First-principles data

| Compound | Symmetry | System | Method | Calculated band gap [eV] |
|---|---|---|---|---|
| MgZn2S3 | P3m1, No. 156 | - | HLE16 | 3.9 |
| InHgBi2As2 | Pm, No. 6 | - | HSE06 | 0.0 |
| Al2BP2As | I-4m2, No. 119 | ε_biax = -0.8% in the (001) plane | vdW-DF | 1.0 |
| ScGa2AlN4 | Pmm2, No. 25 | under uniaxial strain of +3% in the [100] direction, other dimensions fixed | HSE12s | 3.7 |
| K2AgSbO4 | I-4, No. 82 | ε_biax = +1% in the (001) plane | PBEsol | 0.7 |
| Zn3Se2Te | Imm2, No. 44 | ε_biax = -1.5% in the (001) plane | MN15-L | 1.8 |
| ordered Hg0.6Zn0.4S | Imm2, No. 44 | - | B3LYP | 1.5 |
| LaMnSi3 | I4mm, No. 107 | - | PBEsol | 0.0 |
| La3P2S | Immm, No. 71 | - | OFR2 | 0.0 |
| HfPtRhIn | F-43m, No. 216 | - | HSE06 | 0.0 |
| Sr2AgMg | Amm2, No. 38 | lattice fixed to that of Sr2AgZn | HSE06 | 0.0 |
| Fe7Ni | Im-3m, No. 229 | - | HSE06 | 0.0 |